compound & space group & functional & remark & ΔE_f [eV per atom] \\
\hline
In4Ag5 & #2 & LDA & doubtful: it includes the strain energy of another functional's geometry & 0.0 \\
YbCs2Cl4 & #139 & r²SCAN & - & -2.6 \\